When the (0001) surface of WMoRu6 in P-3m1 (8.6 Å film) is calculated with HSEsol, the DOS near E_F (about ±0.2 eV) is 0.756 states/eV per atom.

We ran r2SCAN on a (10-10)-oriented surface of Y3PSe2 in P-3m1, trigonal (13.8 Å film) and found that its DOS near E_F (about ±0.2 eV) is 0.390 states/eV per atom.

We ran r2SCAN on La2SbO2 in I4/mmm, tetragonal and found that its DOS near E_F (about ±0.2 eV) is 0.169 states/eV per atom.

We ran r2SCAN on a (100) film of LaTi2Ga4 (about 14 Å thick (on the ordered crystal's own axes), with Al for the outermost Ga) and found that its DOS near E_F (about ±0.2 eV) is 1.003 states/eV per atom.

When a (100)-oriented surface of NbSiSb in P4/nmm, tetragonal (3.6 Å film) is calculated with AM05, the DOS near E_F (about ±0.2 eV) is 1.151 states/eV per atom.

When the (110) surface of TaNbMo2 in P4/mmm (9.0 Å film) is calculated with r²SCAN+SOC, the DOS near E_F (about ±0.2 eV) is 0.856 states/eV per atom.

When TaSiTe in P4/nmm, tetragonal is calculated with r²SCAN+rVV10, the DOS near E_F (about ±0.2 eV) is 0.392 states/eV per atom.

When a 2D form of sodium technetium iodide Na2TcI6 in R-3, rhombohedral (2 layers) is calculated with r2SCAN, the DOS near E_F (about ±0.2 eV) is 1.119 states/eV per atom.

We ran LDA on a sheet of TiS2 in C2/m (2 layers) and found that its DOS near E_F (about ±0.2 eV) is 0.177 states/eV per atom.

We ran r²SCAN+D3(BJ) on a 2D form of nickel iodide NiI3 in R-3, rhombohedral (1 layer) (remark: doubtful: the cells may differ in a second way, such as a distortion that only some of them made, so their differences needn't come from the stated change) and found that its DOS near E_F (about ±0.2 eV) is 0.784 states/eV per atom.

When a (101)-oriented surface of Ir-In compound IrIn2 in I4/mcm, tetragonal (4.3 Å film) is calculated with r²SCAN+rVV10, the DOS near E_F (about ±0.2 eV) is 0.442 states/eV per atom.

When the (001) surface of YNiAu in P21/c (13.7 Å film) is calculated with rVV10, the DOS near E_F (about ±0.2 eV) is 0.678 states/eV per atom.